{"compound": "Rb2ThCl2I4", "space_group": "C2/m", "system": "point defect Va_Cl⁰, 36-atom supercell", "method": "HSE06", "calculated widest gap near the Fermi level [eV]": 3.459, "calculated gap between filled and empty levels [eV]": 0.649, "net spin moment of the cell [μB]": 1, "largest spin moment on one atom [μB]": 0.402}
{"compound": "GaAlS2Se", "space_group": "Cm", "system": "point defect Va_Al⁰, 30-atom supercell", "method": "PBE0", "calculated widest gap near the Fermi level [eV]": 1.561, "calculated gap between filled and empty levels [eV]": 0.000}
{"compound": "In2Al5As5Sb2", "space_group": "Cm", "system": "point defect Ga_In (site 2 of 2), substituted fraction x = 1/6", "method": "HSE06", "calculated widest gap near the Fermi level [eV]": 1.157, "calculated gap between filled and empty levels [eV]": 1.157}
{"compound": "CsBeBr3", "space_group": "Cmc2_1", "method": "HSE06", "calculated widest gap near the Fermi level [eV]": 5.841, "calculated gap between filled and empty levels [eV]": 5.841}